Simulation summary

When the reaction Hf(NEtMe)4 → C12H31HfN4* + H* (by C-H scission; Hf(NEtMe)4 = tetrakis(ethylmethylamido)hafnium) on bare NiSi(010), in the setting Pnma, whose b is the shortest axis (2.26 nm² cell) is calculated with optB88-vdW//r2SCAN+rVV10 (remark: not checked against measurements; the slab has a lower form), the final-state energy with products adsorbed, relative to reactants at infinite separation is -1.78 eV. When the reaction CoCp(CO)2 → Co(C5H5)(CO)* + CO* (CoCp(CO)2 = dicarbonyl(cyclopentadienyl)cobalt) at a full inhibitor layer of acetylacetone (enol) (bound by Hacac → C5H7O2* + ½ H2; 2.7 per nm²) on bare Cu(111) (1.48 nm² cell) is calculated with r2SCAN+rVV10 (remark: not checked against measurements; the inhibitors move aside, over an unknown barrier), the final-state energy with products adsorbed, relative to reactants at infinite separation is -0.93 eV. When the reaction HfCp(NMe2)3 → Hf(C5H5)(NMe2)2* + NMe2* (HfCp(NMe2)3 = (cyclopentadienyl)tris(dimethylamido)hafnium) on bare (100) face of TiC (surface cell area 1.21 nm²) is calculated with RPBE//r2SCAN+rVV10 (remark: not checked against measurements), the final-state energy with products adsorbed, relative to reactants at infinite separation is 1.77 eV. We ran HSE06-D3(BJ)//r2SCAN+rVV10 on the reaction Ru(cymene)(chd) → Ru(cymene)* + chd (Ru(cymene)(chd) = (1,3-cyclohexadiene)(p-cymene)ruthenium) on Co native oxide surface model: wurtzite CoO(0001), 5.7 OH/nm², all bridging (surface cell area 1.40 nm²) (remark: not checked against measurements) and found that its final-state energy with products adsorbed, relative to reactants at infinite separation is 0.13 eV, its energy of the separated products relative to the separated reactants is 0.87 eV and its desorption energy of the gaseous by-product is 0.74 eV.